Relaxed structures from a DFT study of these cases:
- an O vacancy with added H near the interface of Al2O3 on In0.5Ga0.5As(110)
- an O vacancy near the interface of Al2O3 on In0.5Ga0.5As(110)

They can include metastable forms and reference structures, such as a clean host or a free molecule. Learned potentials proposed many of the starting structures, and made any amorphous part.

A periodic cell (Al60As54Ga30H5In24O89, charge +1), relaxed in r2SCAN:
262
Lattice="11.849 0 0 0 12.4576 0 0.4713 -0.3127 30.4117" pbc="T T T"
As 1.618 4.076 0.179
As 1.593 8.186 0.217
As 7.374 8.225 0.201
As 1.578 12.375 0.347
As 7.804 4.075 0.421
Ga 3.064 6.145 0.518
Ga 9.079 1.857 0.655
Ga 8.894 6.395 0.672
Ga 8.946 10.004 0.751
As 7.723 12.246 0.815
Ga 2.688 2.034 0.928
Ga 2.697 10.251 0.857
H 8.508 12.263 2.11
In 0.207 4.098 2.399
In 6.098 4.128 2.509
In 0.251 8.183 2.472
In 6.059 8.181 2.492
As 4.43 2.084 2.648
As 4.424 6.138 2.604
As 10.413 6.162 2.592
As 4.396 10.222 2.627
In 0.156 12.322 2.553
As 10.472 1.997 2.657
As 10.431 10.211 2.688
In 5.829 12.37 2.726
As 1.686 4.107 4.615
As 7.642 4.091 4.642
As 7.617 8.226 4.629
Ga 3.055 2.043 4.734
Ga 8.984 2.006 4.68
Ga 3.12 6.145 4.692
Ga 9.016 6.171 4.671
As 1.729 8.205 4.652
Ga 3.064 10.292 4.717
Ga 8.978 10.297 4.706
As 1.724 12.385 4.672
As 7.588 12.386 4.706
In 0.109 -0.047 6.735
In 11.952 4.101 6.707
In 6.048 8.239 6.742
In 11.95 8.25 6.708
In 6.036 -0.042 6.823
As 4.435 2.036 6.797
As 10.351 2.021 6.758
In 6.055 4.101 6.75
As 4.446 6.166 6.773
As 10.355 6.175 6.759
As 4.455 10.323 6.755
As 10.353 10.335 6.766
As 1.699 -0.029 8.825
As 1.678 4.125 8.821
Ga 3.056 6.197 8.815
Ga 9.007 6.195 8.848
As 1.686 8.274 8.806
As 7.648 8.268 8.836
Ga 3.06 10.345 8.789
Ga 8.999 10.356 8.847
As 7.639 -0.023 8.898
Ga 9.006 2.05 8.854
Ga 3.053 2.06 8.859
As 7.641 4.119 8.851
As 4.485 10.358 10.804
In 11.944 -0.009 10.898
As 4.433 2.076 10.936
In 6.057 4.136 10.948
In 11.958 4.132 10.928
As 4.45 6.205 10.862
As 10.354 6.212 10.948
In 6.056 8.27 10.922
In 11.942 8.305 10.895
As 10.326 10.375 10.942
In 6.03 0.01 10.977
As 10.34 2.07 10.959
Ga 3.16 10.367 12.844
As 1.787 -0.027 12.929
Ga 3.098 6.238 12.904
As 1.745 8.321 12.941
Ga 3.116 2.083 13.031
Ga 8.955 2.087 13.041
As 1.745 4.157 12.999
Ga 8.969 6.241 13.02
Ga 8.899 10.41 12.986
As 7.56 0.047 13.115
As 7.582 4.176 13.101
As 7.579 8.295 13.069
In 11.859 -0.077 14.814
In 11.914 8.426 14.947
As 4.608 10.497 14.858
As 10.448 2.068 15.042
In 11.96 4.172 15.036
As 4.333 6.283 15.037
As 10.229 10.381 15.038
As 10.398 6.275 15.066
As 4.441 2.087 15.183
In 5.966 4.209 15.23
In 6.021 8.3 15.217
In 6.289 0.087 15.464
Ga 2.949 10.379 16.584
Ga 2.554 6.521 16.721
As 1.653 0.092 16.952
Ga 2.774 2.29 16.993
As 7.937 3.946 17.003
Ga 8.987 6.165 17.095
As 1.358 8.623 17.21
As 1.374 4.375 17.334
As 7.641 8.252 17.344
Ga 9.233 10.32 17.34
Ga 9.614 1.766 17.373
As 7.874 0.027 17.618
H 4.032 10.837 17.772
O 3.538 6.658 18.332
H 7.3 3.996 18.388
O 10.54 3.01 18.557
Al 3.673 -0.183 18.711
O 3.607 1.623 18.699
O 10.608 0.595 18.926
O 9.976 5.819 18.935
Al 0.395 0.058 18.977
O 5.075 4.164 19.099
Al 11.261 4.581 19.144
Al 10.801 9.832 19.317
O 5.326 12.114 19.338
Al 3.855 5.333 19.407
O 5.072 9.046 19.438
Al 3.815 7.874 19.573
O 0.472 10.862 19.628
Al 6.921 8.676 19.701
Al 4.15 2.759 19.935
Al 10.896 1.995 20.063
O 8.749 8.086 20.093
O 3.209 11.125 20.102
O 0.848 1.341 20.209
O 2.852 4.093 20.183
O 7.026 10.373 20.235
Al 6.358 4.103 20.34
Al 8.986 6.324 20.298
Al 5.076 10.609 20.297
Al 6.314 0.649 20.389
O 6.019 2.363 20.38
O 0.761 5.724 20.414
O 2.301 8.365 20.373
O 7.381 5.565 20.509
O 4.509 6.562 20.528
Al 1.839 10.106 20.463
O 11.438 8.602 20.584
O 10.961 3.743 20.77
O 9.946 10.571 20.792
Al 0.844 7.403 20.921
H 9.051 8.543 20.89
O 7.94 0.422 21.072
Al 8.331 11.144 21.116
Al 1.724 4.601 21.447
O 6.655 8.02 21.441
O 3.6 2.036 21.517
Al 1.879 1.704 21.598
Al 5.929 6.391 21.596
O 10.332 1.289 21.672
O 5.503 4.558 21.843
O 5.351 0.274 21.854
O 9.849 6.1 21.879
Al 11.173 9.961 21.972
O 1.185 10.027 22.117
O 4.996 10.155 22.058
Al 10.228 4.342 22.235
Al 8.55 1.516 22.346
O 1.219 3.146 22.379
O 8.799 3.348 22.599
Al 6.509 9.342 22.625
O 2.66 5.384 22.728
O 0.627 7.128 22.73
O 7.859 10.525 22.697
O 1.372 0.474 22.801
Al 4.995 1.882 22.776
Al 11.367 0.485 22.872
Al 10.702 7.185 23.077
Al 4.737 11.599 23.078
O 6.783 2.051 23.212
O 5.211 6.578 23.183
O 10.441 8.897 23.191
Al 4.412 4.976 23.324
O 10.988 11.296 23.258
O 11.273 4.492 23.636
Al 1.931 9.63 23.661
O 8.935 0.522 23.826
O 4.437 3.304 23.94
Al 2.017 6.582 23.925
O 2.903 8.172 23.854
O 4.141 0.695 23.991
Al 7.605 3.411 24.008
Al 0.611 3.045 24.146
O 3.149 10.906 24.059
O 11.306 1.651 24.204
O 6.125 8.717 24.221
O 6.116 11.599 24.161
Al 2.355 0.495 24.321
Al 7.883 11.535 24.289
Al 4.548 7.632 24.412
Al 10.676 10.094 24.606
O 6.781 4.707 24.703
O 10.149 6.705 24.658
O 2.129 2.196 24.803
O 3.632 5.972 24.912
O 0.681 9.718 24.886
Al 9.781 1.494 25.067
O 8.851 10.277 25.065
O 8.805 2.953 25.293
Al 11.28 5.318 25.256
Al 3.736 2.712 25.45
O 0.939 6.376 25.392
Al 5.674 0.197 25.516
O 12.142 3.794 25.76
O 7.433 0.133 25.946
Al 6.546 8.462 25.933
Al 3.211 10.919 25.894
O 2.081 -0.187 25.952
O 7.531 6.964 26.08
Al 9.286 6.984 26.195
O 4.811 8.126 26.156
O 4.926 1.638 26.307
Al 6.821 5.29 26.332
O 10.767 10.228 26.412
O 4.818 11.286 26.357
O 3.028 3.897 26.65
Al 3.791 5.542 26.643
O 10.092 1.399 26.767
O 10.227 5.588 26.756
O 2.483 9.621 26.807
Al 0.628 9.86 26.768
Al 8.976 10.025 26.854
O 7.095 9.752 27.005
Al 8.948 3.003 27.109
Al 1.348 3.604 27.168
O 5.365 5.419 27.16
Al 1.183 6.749 27.154
O 9.433 8.301 27.349
O 2.894 6.879 27.448
O 7.732 4.273 27.481
Al 3.708 8.484 27.537
O 12.141 8.199 27.594
Al 7.824 0.232 27.677
Al 1.744 0.291 27.722
O 0.929 1.933 27.737
Al 5.696 10.619 27.796
O 0.752 5.172 27.914
O 0.509 11.427 27.911
O 9.056 11.44 27.981
Al 4.889 1.185 28.132
O 7.973 1.905 28.145
Al 11.071 1.805 28.181
O 6.182 -0.191 28.316
O 3.34 0.493 28.272
O 10.368 3.436 28.272
Al 10.866 5.127 28.351
O 4.663 9.484 28.561
Al 10.674 8.188 28.664
Al 6.949 3.264 28.832
Al 10.731 11.438 28.764
O 5.404 2.565 28.99
O 10.692 0.671 29.447
O 10.531 6.521 29.362
O 10.592 9.777 29.488
H 4.606 5.842 29.784

A periodic cell (Al60As54Ga30H5In24O89, charge +1), relaxed in HSE06:
262
Lattice="11.849 0 0 0 12.4576 0 0.4713 -0.3127 30.4117" pbc="T T T"
As 1.602 4.079 0.199
As 1.581 8.182 0.233
As 7.375 8.227 0.191
As 7.81 4.077 0.418
As 1.569 12.376 0.364
Ga 3.052 6.142 0.527
Ga 9.089 1.866 0.642
Ga 8.902 6.398 0.65
Ga 8.958 10 0.733
As 7.751 12.247 0.841
Ga 2.673 2.036 0.949
Ga 2.686 10.25 0.875
H 8.553 12.263 2.128
In 0.195 4.101 2.407
In 6.093 4.126 2.491
In 0.241 8.182 2.48
In 6.06 8.179 2.477
As 4.428 6.138 2.602
As 10.408 6.163 2.586
As 4.4 10.219 2.631
In 0.144 12.321 2.558
As 10.47 1.998 2.653
As 4.433 2.081 2.653
As 10.429 10.21 2.685
In 5.826 12.367 2.708
As 1.674 4.105 4.615
As 7.625 4.088 4.628
As 7.6 8.224 4.621
Ga 3.044 2.038 4.731
Ga 8.968 2.002 4.659
Ga 3.11 6.142 4.683
Ga 9 6.169 4.657
As 1.715 8.203 4.653
Ga 3.054 10.289 4.713
Ga 8.962 10.296 4.694
As 1.709 12.381 4.675
As 7.569 12.383 4.694
In 11.94 -0.053 6.73
As 10.34 2.016 6.732
In 6.03 4.097 6.722
In 11.934 4.098 6.695
As 10.341 6.171 6.747
In 6.027 8.236 6.724
In 11.929 8.247 6.697
In 6.014 -0.047 6.804
As 4.419 2.03 6.797
As 4.432 6.164 6.765
As 4.439 10.318 6.753
As 10.338 10.331 6.758
As 1.665 -0.036 8.83
Ga 8.978 2.041 8.808
As 1.653 4.12 8.81
As 7.612 4.111 8.819
Ga 3.027 6.195 8.798
Ga 8.979 6.19 8.828
As 1.653 8.271 8.798
As 7.618 8.265 8.818
Ga 3.032 10.341 8.78
Ga 8.973 10.351 8.832
As 7.608 -0.029 8.879
Ga 3.026 2.051 8.854
As 4.422 6.207 10.843
As 4.452 10.358 10.8
In 11.91 -0.023 10.902
As 4.402 2.063 10.938
As 10.319 2.062 10.899
In 6.011 4.131 10.892
In 11.925 4.127 10.903
As 10.325 6.206 10.931
In 6.023 8.271 10.893
In 11.908 8.3 10.881
As 10.295 10.366 10.935
In 6.001 0.002 10.954
Ga 3.115 10.374 12.836
Ga 8.918 2.088 12.948
Ga 3.054 6.234 12.878
As 1.709 8.319 12.922
As 1.71 -0.037 12.964
Ga 3.063 2.054 13.027
As 1.714 4.148 12.967
As 7.537 4.171 13.034
Ga 8.932 6.246 12.996
As 7.529 8.29 13.045
Ga 8.867 10.398 12.98
As 7.53 0.042 13.09
As 4.569 10.495 14.846
In 11.794 -0.075 14.879
As 10.422 2.111 14.919
In 11.948 4.198 15.001
As 4.262 6.255 15.021
As 10.385 6.291 15.037
In 11.929 8.429 14.959
As 10.21 10.353 15.037
In 5.854 4.162 15.087
As 4.357 2.029 15.202
In 5.945 8.274 15.168
In 6.267 0.067 15.436
Ga 2.917 10.381 16.589
Ga 2.522 6.515 16.767
As 7.803 4.054 16.896
Ga 2.692 2.219 17.049
Ga 8.945 6.232 17.043
As 1.542 0.025 17.062
Ga 9.284 2.019 17.081
As 1.342 8.621 17.239
As 1.294 4.338 17.345
As 7.527 8.249 17.28
Ga 9.199 10.261 17.32
As 7.887 0.047 17.569
H 4.088 10.917 17.721
H 7.132 4.03 18.243
O 3.561 6.616 18.341
O 10.423 2.773 18.512
O 3.626 1.586 18.722
Al 3.767 12.251 18.75
O 9.895 5.742 18.862
Al 11.073 4.411 18.966
O 5.114 4.149 19.141
Al 0.48 -0.058 19.21
O 10.599 0.351 19.235
Al 3.879 5.312 19.438
O 5.127 9.006 19.447
O 5.411 12.102 19.38
Al 10.125 9.219 19.529
Al 3.856 7.85 19.57
Al 7.004 8.631 19.721
H 10.154 12.086 19.706
O 8.788 8.076 19.938
Al 4.189 2.737 19.95
Al 10.872 1.982 20.112
O 3.312 11.097 20.107
O 0.83 1.425 20.211
O 2.891 4.056 20.191
O 0.529 10.983 20.183
Al 8.993 6.368 20.281
O 7.051 10.337 20.251
Al 5.153 10.564 20.305
O 6.065 2.354 20.397
Al 6.377 4.096 20.405
O 2.356 8.378 20.351
Al 6.342 0.643 20.462
O 7.403 5.55 20.511
O 0.925 5.783 20.483
O 4.538 6.543 20.54
O 11.418 8.521 20.612
Al 1.966 10.107 20.591
O 10.895 3.756 20.667
O 9.879 10.556 20.762
Al 0.919 7.432 20.977
O 7.972 0.385 21.116
Al 8.295 11.085 21.211
O 3.631 2.033 21.534
Al 1.801 4.64 21.467
O 6.719 7.987 21.453
Al 1.899 1.76 21.595
Al 5.955 6.382 21.612
O 10.337 1.332 21.716
O 9.884 6.122 21.843
Al 11.322 10.057 21.823
O 5.371 0.275 21.902
O 5.546 4.555 21.894
O 5.039 10.142 22.077
Al 10.246 4.372 22.191
O 1.311 9.854 22.206
Al 8.552 1.523 22.384
O 1.218 3.187 22.365
O 8.814 3.37 22.592
Al 6.527 9.289 22.653
O 1.417 0.521 22.795
Al 5.012 1.873 22.817
O 2.729 5.353 22.792
O 0.677 7.119 22.778
O 7.829 10.502 22.767
Al 11.418 0.525 22.874
Al 10.735 7.271 23.01
O 10.553 8.987 23.124
Al 4.761 11.579 23.113
O 6.817 2.061 23.214
O 5.243 6.585 23.195
O 11.084 11.333 23.191
Al 4.475 4.974 23.389
O 11.271 4.487 23.614
O 8.957 0.518 23.847
Al 2 9.581 23.753
Al 2.057 6.567 23.944
O 2.961 8.133 23.941
O 4.152 0.693 24.015
O 4.481 3.288 23.971
Al 7.629 3.433 24.006
Al 0.622 3.075 24.135
O 3.206 10.883 24.096
O 11.339 1.665 24.216
O 6.127 11.614 24.201
Al 2.373 0.533 24.33
O 6.151 8.695 24.257
Al 7.891 11.541 24.33
Al 4.598 7.599 24.465
Al 10.745 10.125 24.548
O 10.194 6.763 24.607
O 6.787 4.709 24.719
O 2.148 2.231 24.804
O 0.732 9.748 24.928
O 3.716 5.943 24.957
Al 9.807 1.509 25.065
O 8.907 10.299 25.051
Al 11.309 5.36 25.206
O 8.817 2.956 25.288
O 0.984 6.379 25.403
Al 3.754 2.72 25.473
Al 5.687 0.199 25.552
O 12.166 3.832 25.737
Al 3.233 10.945 25.921
O 2.109 -0.158 25.958
O 7.448 0.137 25.966
Al 6.585 8.46 25.964
O 7.57 6.963 26.083
Al 9.327 7.017 26.143
O 4.861 8.111 26.201
O 4.935 1.638 26.331
Al 6.851 5.295 26.347
O 10.806 10.27 26.389
O 4.837 11.299 26.396
O 3.053 3.903 26.676
Al 3.835 5.542 26.692
O 10.257 5.618 26.704
O 10.112 1.422 26.764
O 2.517 9.643 26.836
Al 0.653 9.882 26.778
Al 9.031 10.052 26.828
O 7.136 9.768 27.005
Al 8.965 2.999 27.102
Al 1.358 3.627 27.147
O 5.41 5.407 27.206
Al 1.213 6.761 27.156
O 9.47 8.324 27.31
O 7.76 4.268 27.481
O 2.923 6.891 27.465
O 12.169 8.213 27.593
Al 3.74 8.498 27.553
Al 7.844 0.234 27.69
Al 1.76 0.317 27.726
O 0.943 1.958 27.73
Al 5.733 10.618 27.809
O 0.768 5.186 27.91
O 0.533 11.451 27.921
O 9.085 11.454 27.977
O 7.998 1.906 28.148
Al 4.903 1.179 28.15
Al 11.088 1.829 28.177
O 6.207 -0.192 28.337
O 3.347 0.508 28.302
O 10.383 3.46 28.254
Al 10.875 5.151 28.303
Al 10.69 8.2 28.639
O 4.704 9.485 28.578
Al 6.968 3.264 28.824
Al 10.752 11.455 28.757
O 5.433 2.556 28.999
O 10.527 6.531 29.327
O 10.702 0.694 29.44
O 10.601 9.786 29.473
H 4.589 5.841 29.784

A periodic cell (Al60As54Ga30H4In24O90), relaxed in r2SCAN:
262
Lattice="11.849 0 0 0 12.4576 0 0.4713 -0.3127 30.4117" pbc="T T T"
As 1.615 4.083 0.184
As 1.595 8.19 0.22
As 7.376 8.242 0.183
As 7.831 4.101 0.418
As 1.573 12.374 0.366
Ga 3.06 6.146 0.518
Ga 9.102 1.876 0.626
Ga 8.908 6.42 0.648
Ga 8.946 10.026 0.724
As 7.738 12.269 0.812
Ga 2.683 2.036 0.919
Ga 2.702 10.255 0.854
H 8.523 12.286 2.107
In 0.203 4.107 2.396
In 6.106 4.134 2.486
In 0.249 8.192 2.469
In 6.06 8.186 2.469
As 10.469 2.005 2.65
As 4.432 2.092 2.635
As 4.428 6.142 2.598
As 10.413 6.174 2.582
As 4.401 10.228 2.62
In 0.147 12.325 2.558
As 10.422 10.215 2.672
In 5.829 12.379 2.703
As 1.68 4.11 4.609
As 7.634 4.093 4.633
As 1.726 8.208 4.646
As 7.608 8.225 4.612
Ga 3.053 2.047 4.72
Ga 8.976 2.008 4.665
Ga 3.117 6.145 4.681
Ga 9.01 6.172 4.656
Ga 3.061 10.295 4.705
Ga 8.967 10.297 4.681
As 1.721 12.388 4.669
As 7.579 12.388 4.689
In 11.948 -0.047 6.726
As 10.338 2.019 6.745
In 6.043 4.097 6.739
In 11.941 4.097 6.698
As 10.342 6.17 6.747
In 6.032 8.233 6.718
In 11.94 8.244 6.697
As 4.44 10.319 6.744
As 10.345 10.332 6.734
In 6.019 -0.043 6.799
As 4.419 2.035 6.79
As 4.432 6.16 6.764
As 1.68 -0.034 8.817
Ga 8.989 2.042 8.841
As 1.656 4.117 8.816
As 7.621 4.109 8.844
Ga 3.038 6.185 8.806
Ga 8.988 6.184 8.835
As 1.664 8.262 8.799
As 7.629 8.258 8.806
Ga 3.038 10.337 8.775
Ga 8.979 10.347 8.8
As 7.621 -0.03 8.868
Ga 3.035 2.055 8.857
As 4.46 10.347 10.783
In 6.002 0.003 10.94
In 11.915 -0.016 10.888
As 4.406 2.069 10.937
As 10.314 2.061 10.946
In 6.041 4.12 10.949
In 11.934 4.122 10.926
As 4.426 6.185 10.851
As 10.315 6.191 10.943
In 6.025 8.254 10.883
In 11.914 8.278 10.89
As 10.308 10.361 10.876
Ga 3.123 10.349 12.819
As 1.758 -0.042 12.903
Ga 3.07 6.213 12.899
As 1.717 8.298 12.929
Ga 8.866 10.396 12.892
Ga 3.076 2.067 13.038
Ga 8.938 2.067 13.039
As 1.706 4.141 12.999
Ga 8.927 6.214 13.024
As 7.549 8.282 13.018
As 7.53 0.033 13.066
As 7.534 4.136 13.12
As 4.54 10.477 14.833
In 11.909 -0.055 14.855
As 10.264 10.378 14.873
As 10.42 2.043 15.044
As 4.331 6.233 15.018
As 10.379 6.261 15.05
In 11.923 8.392 14.977
In 11.933 4.149 15.06
In 5.968 8.29 15.145
As 4.27 2.033 15.252
In 5.901 4.12 15.273
In 6.173 0.099 15.367
Ga 2.879 10.429 16.578
Ga 2.583 6.486 16.733
Ga 8.941 10.4 16.942
As 7.925 3.929 16.999
Ga 2.55 2.157 17.129
Ga 8.969 6.157 17.081
As 1.388 -0.105 17.169
As 1.397 8.575 17.209
As 7.577 8.258 17.262
Ga 9.613 1.721 17.409
As 1.337 4.36 17.358
As 7.759 0.042 17.503
H 4.052 10.995 17.696
O 3.576 6.642 18.338
O 10.389 10.168 18.267
H 7.28 4.009 18.371
O 10.584 2.948 18.528
O 3.589 1.6 18.723
Al 3.669 -0.19 18.794
Al 11.435 11.578 18.767
O 10.483 0.545 18.939
O 9.964 5.805 18.91
O 5.111 4.168 19.119
Al 11.223 4.533 19.136
Al 3.896 5.34 19.438
O 5.112 9.024 19.435
O 5.338 12.136 19.421
Al 3.829 7.878 19.575
Al 6.978 8.668 19.706
Al 10.13 9.169 19.696
Al 4.169 2.76 19.945
O 8.76 8.082 19.887
Al 11.058 1.911 20.017
O 3.261 11.067 20.106
O 2.895 4.103 20.198
O 7.034 10.369 20.235
O 0.371 10.911 20.197
O 0.913 1.571 20.285
Al 8.994 6.376 20.294
Al 5.113 10.578 20.306
O 6.047 2.365 20.379
Al 6.385 4.103 20.373
O 0.833 5.727 20.444
O 2.308 8.376 20.353
Al 6.283 0.66 20.509
O 7.396 5.579 20.5
O 4.536 6.58 20.547
Al 1.88 10.131 20.569
O 11.379 8.424 20.699
O 10.939 3.759 20.752
O 9.828 10.462 20.882
Al 0.91 7.382 20.979
O 7.932 0.414 21.101
Al 8.284 11.13 21.193
O 6.724 8.013 21.444
Al 1.778 4.622 21.474
O 10.365 1.282 21.649
Al 1.925 1.789 21.628
O 3.66 2.093 21.563
Al 5.964 6.399 21.607
O 5.331 0.287 21.947
O 5.548 4.572 21.876
O 9.851 6.138 21.875
Al 11.319 10.102 21.876
O 5.024 10.149 22.078
Al 10.236 4.375 22.215
O 1.306 9.896 22.219
Al 8.639 1.519 22.32
O 1.293 3.222 22.477
O 8.811 3.352 22.587
Al 6.527 9.316 22.648
O 2.738 5.42 22.741
O 1.477 0.531 22.843
Al 11.482 0.552 22.814
O 0.675 7.094 22.776
O 7.805 10.547 22.76
Al 4.998 1.904 22.852
Al 10.731 7.298 23.008
Al 4.747 11.575 23.139
O 6.774 2.071 23.248
O 5.256 6.601 23.199
O 10.579 9.014 23.181
O 11.104 11.379 23.227
Al 4.462 4.996 23.357
O 11.249 4.5 23.648
O 8.939 0.545 23.831
Al 2.006 9.613 23.757
Al 2.057 6.584 23.944
O 2.957 8.157 23.937
O 4.455 3.333 23.997
Al 7.628 3.42 24.001
O 4.17 0.72 24.092
O 3.231 10.884 24.124
O 11.346 1.681 24.187
Al 0.621 3.095 24.174
O 6.109 11.6 24.232
O 6.151 8.719 24.255
Al 7.878 11.575 24.318
Al 2.379 0.574 24.387
Al 4.597 7.623 24.459
O 10.195 6.792 24.616
Al 10.756 10.173 24.575
O 6.821 4.728 24.71
O 2.143 2.253 24.898
Al 9.82 1.513 25.044
O 3.7 5.969 24.954
O 0.751 9.782 24.954
O 8.908 10.348 25.062
Al 11.298 5.383 25.219
O 8.834 2.968 25.283
O 0.984 6.399 25.414
Al 5.663 0.252 25.536
Al 3.76 2.765 25.514
O 12.148 3.853 25.776
Al 3.246 10.95 25.941
O 2.121 -0.153 25.997
O 7.43 0.181 25.969
Al 6.581 8.496 25.964
O 7.567 6.998 26.085
Al 9.324 7.05 26.144
O 4.854 8.146 26.205
Al 6.864 5.32 26.333
O 4.95 1.692 26.372
O 10.81 10.302 26.421
O 4.833 11.352 26.435
O 3.055 3.947 26.715
Al 3.839 5.576 26.691
O 10.249 5.652 26.723
O 10.127 1.427 26.754
Al 0.663 9.908 26.799
Al 9.023 10.084 26.835
O 2.524 9.662 26.874
O 7.132 9.8 27.015
Al 8.975 3.021 27.087
Al 1.361 3.651 27.171
O 5.42 5.439 27.192
Al 1.216 6.783 27.166
O 9.465 8.354 27.32
O 7.774 4.299 27.478
O 2.928 6.914 27.481
O 12.17 8.235 27.607
Al 3.748 8.518 27.576
Al 7.838 0.267 27.688
Al 1.775 0.342 27.752
O 0.95 1.978 27.753
Al 5.736 10.657 27.831
O 0.767 5.215 27.935
O 0.543 11.476 27.948
O 9.078 11.483 27.988
Al 4.92 1.221 28.178
Al 11.09 1.846 28.171
O 8.011 1.937 28.151
O 3.355 0.568 28.348
O 10.386 3.477 28.254
Al 10.871 5.172 28.314
O 6.217 -0.157 28.375
Al 10.686 8.222 28.644
O 4.715 9.51 28.605
Al 6.986 3.3 28.825
Al 10.75 11.476 28.755
O 5.45 2.598 29.037
O 10.526 6.554 29.346
O 10.704 0.717 29.447
O 10.601 9.808 29.482
H 4.6 5.848 29.785
